{"formula": "AlB3N4", "sg": "P-4m2", "case": "+3% biaxial strain in the (110) plane", "xc": "SCAN", "average electron effective mass [m_e]": 0.47}
{"formula": "Bi2FeAlO6", "sg": "R-3, no. 148", "case": "-2% biaxial strain in the (0001) plane", "xc": "LDA+U", "average electron effective mass [m_e]": 0.60}
{"formula": "BiInS2Te", "sg": "Imm2, no. 44", "case": "at 2 GPa", "xc": "DFT (PBE)", "remark": "doubtful", "average electron effective mass [m_e]": 0.88}
{"formula": "YSc4GaN6", "sg": "Cm, no. 8", "case": "on the lattice of YSc4InN6", "xc": "DFT (PBEsol)", "average electron effective mass [m_e]": 0.28}
{"formula": "BaSr2Ti3O9", "sg": "P4/mmm, no. 123", "xc": "DFT (PBEsol)", "average electron effective mass [m_e]": 0.55}
{"formula": "LaY2LuO6", "sg": "Cm, no. 8", "case": "-0.75% biaxial strain in the (100) plane", "xc": "DFT (PBE)", "average electron effective mass [m_e]": 1.22}
{"formula": "Ba4ZrTiSn2O12", "sg": "I4/mmm", "case": "-1% biaxial strain in the (100) plane", "xc": "DFT (PBEsol)", "average electron effective mass [m_e]": 0.31}
{"formula": "Mo4Se7S", "case": "sheet", "xc": "DFT (PBEsol)", "average electron effective mass [m_e]": 0.68}
{"formula": "ordered Ge0.5Si0.5O2", "sg": "P-3m1, no. 164", "xc": "r2SCAN meta-GGA", "average electron effective mass [m_e]": 0.50}
{"formula": "MgCdZn2O4", "sg": "Amm2, no. 38", "case": "-2.4% biaxial strain in the (001) plane", "xc": "DFT (PBE)", "average electron effective mass [m_e]": 0.18}
{"formula": "La2YAl3O9", "sg": "Cmmm, no. 65", "case": "+0.8% biaxial strain in the (001) plane", "xc": "DFT (PBEsol)", "average electron effective mass [m_e]": 0.50}
{"formula": "rock-salt lead monoselenide", "xc": "PW91", "average electron effective mass [m_e]": 0.13, "measured": "electron mass 0.3 m_e (density-of-states)"}